Simulation summary

SrLa3Al8 (No. 160) | r²SCAN | lanthanum 5d occupation number per atom: 2.4 | EF-referenced center of mass of the occupied La 5d partial DOS: -2.04 eV | lanthanum 4f occupation number per atom: 0.2 | EF-referenced center of mass of the occupied La 4f partial DOS: -1.34 eV | aluminum 3p occupation number per atom: 2.1 | EF-referenced center of mass of the occupied Al 3p partial DOS: -2.73 eV
ZrNbO4 (No. 14) | r²SCAN | plasma energy: 0.73 eV | root-mean-square Fermi velocity: 1.12 ×10⁵ m/s | product of electrical resistivity ρ and carrier mean free path λ: 128 ×10⁻¹⁶ Ω m² | lowest free-carrier plasma energy: 0.12 eV | ħω_p (max): 1.03 eV | ρ × λ (best axis): 72.0 ×10⁻¹⁶ Ω m²
Y3Te2S (No. 12) | r2SCAN+rVV10 | average volume of yttrium atoms by Bader partitioning: 16.7 Å3 | average volume of tellurium atoms by Bader partitioning: 39.2 Å3 | average volume of sulfur atoms by Bader partitioning: 28.4 Å3
Y2CdGe2 (No. 127) | r²SCAN | mean Bader effective charge QB of Y: 1.59 e | mean Bader effective charge QB of Cd: -0.44 e | mean Bader effective charge QB of Ge: -1.37 e
FeNi5Pd2 (I4/mmm) | r²SCAN | iron 3d occupation number per atom: 6.6 | EF-referenced center of mass of the occupied Fe 3d partial DOS: -3.59 eV | nickel 3d occupation number per atom: 8.8 | EF-referenced center of mass of the occupied Ni 3d partial DOS: -2.14 eV | palladium 4d occupation number per atom: 9.3 | EF-referenced center of mass of the occupied Pd 4d partial DOS: -3.25 eV
P4O6S (No. 14) | r2SCAN+rVV10 | phosphorus 3p occupation number per atom: 1.6 | band center ε_3p − E_VBM of occupied P states: -4.74 eV | oxygen 2p occupation number per atom: 4.6 | band center ε_2p − E_VBM of occupied O states: -4.89 eV | sulfur 3p occupation number per atom: 4.5 | band center ε_3p − E_VBM of occupied S states: -1.58 eV
VNi4Pt (F-43m) | r²SCAN | Im ε_inter at ħω = 0.5 eV: 105 | Im ε_inter at ħω = 0.75 eV: 133 | Im ε_inter at ħω = 1 eV: 97 | Im ε_inter at ħω = 1.25 eV: 60 | Im ε_inter at ħω = 1.5 eV: 46 | Im ε_inter at ħω = 2 eV: 32
Ra2GdTaO6 (No. 225) | r²SCAN | VB effective density of states at 300 K: 1.4e+20 cm^-3 | valence-band separation Ev1 − Ev2 within the VBM spin channel: 0.00 eV | absolute energy difference between the majority- and minority-spin VBMs: 0.11 eV
Tl2MgUTe4 (No. 10) | r2SCAN+rVV10 | dNN(Mg–Te): 3.00 Å | dNN(U–Te): 3.04 Å | dNN(Tl–Te): 3.40 Å
NaCoNp2S4 (Cmcm) | r²SCAN | principal component of the electric field gradient at the sodium site: 0.38 ×10²¹ V/m² | Na quadrupolar asymmetry parameter ηQ: 0.06 | size of the Na NMR quadrupolar coupling CQ: 0.952 MHz | Na NQR frequency ν_NQR (highest line): 0.476 MHz | principal component of the electric field gradient at the cobalt site: 4.84 ×10²¹ V/m² | Co quadrupolar asymmetry parameter ηQ: 0.01
K2AgSnF8 (No. 2) | r2SCAN shifted to the HSE06 gap | photon energy at which the direct absorption coefficient reaches 1 μm⁻¹: 3.05 eV | calculated offset of the absorption onset above the band gap: 0.03 eV | photon energy at which the direct absorption coefficient reaches 10 μm⁻¹: 5.09 eV | 589 nm absorption coefficient due to k-conserving transitions: 0.00 per μm | η_max of an ideal 0.5 μm thick solar cell (direct transitions only): 0.8 %
KNa3MoO5 (C2/m) | r²SCAN | size of the Mo NMR quadrupolar coupling CQ: 7.85 MHz | Mo NQR frequency ν_NQR (highest line): 2.35 MHz
Sr2LaTe3 (P-3m1) | r2SCAN+rVV10 | plasma energy: 2.62 eV | root-mean-square Fermi velocity: 5.39 ×10⁵ m/s | product of electrical resistivity ρ and carrier mean free path λ: 39.2 ×10⁻¹⁶ Ω m² | lowest free-carrier plasma energy: 1.30 eV | ħω_p (max): 3.07 eV | ρ × λ (best axis): 28.6 ×10⁻¹⁶ Ω m²
La4Pd12Al (Im-3m) | r²SCAN | principal component of the electric field gradient at the lanthanum site: -4.42 ×10²¹ V/m² | La quadrupolar asymmetry parameter ηQ: 0.00 | size of the La NMR quadrupolar coupling CQ: 22.0 MHz | La NQR frequency ν_NQR (highest line): 4.72 MHz | principal component of the electric field gradient at the aluminum site: 0.00 ×10²¹ V/m²
MgNiSi (No. 129) | r²SCAN | unscreened free-electron (Drude) plasma energy: 6.19 eV | smallest principal Drude plasma energy ħω_p: 5.65 eV | lowest bulk plasmon energy: 16.39 eV | −Re(ε)/Im(ε) at a wavelength of 633 nm: 0.34 | percentage of solar radiation absorbed by an opaque slab: 36 % | daylight transmission at 10 nm thickness: 46 %
YRu2As2 (I4/mmm) | r²SCAN | yttrium 4d occupation number per atom: 2.0 | EF-referenced center of mass of the occupied Y 4d partial DOS: -3.07 eV | ruthenium 4d occupation number per atom: 7.5 | EF-referenced center of mass of the occupied Ru 4d partial DOS: -2.92 eV | arsenic 4s occupation number per atom: 1.5 | EF-referenced center of mass of the occupied As 4s partial DOS: -12.76 eV